First-principles data

DFT (r2SCAN) gives Pt substituting for Pd in PdNi4AlP [P4/mmm] (1 in 4) a DOS within ~0.4 eV of EF of 0.282 states/eV per atom.

rVV10 gives MoSeTe [Pnnm] a computed minimum vertical band gap of 0.878 eV.

vdW-DF2 gives the Ni4Zn(110) surface [I4/m] (11.7-Å-thick slab) a DOS within ~0.2 eV of EF of 1.331 states/eV per atom, an electron spin polarization in an energy window around EF of -62.30 % and a largest local magnetic moment (spin contribution) of 0.536 μB.

DFT (r2SCAN) predicts that TiTaNb3C4 [Cm] has a mean interatomic distance between niobium and its 5 nearest neighbouring atoms of 2.215 Å and a mean interatomic distance between tantalum and its 5 nearest neighbouring atoms of 2.204 Å.